Computed values

formula; symmetry; method; shear modulus (Hill average) [GPa]; Young's modulus (Hill average) [GPa]; elastic constant C11 [GPa]; elastic constant C12 [GPa]; elastic constant C13 [GPa]
2H-CuScO2; No. 194; DFT-LDA; 47.57; 130.0; 232.7; 79.77; 121.9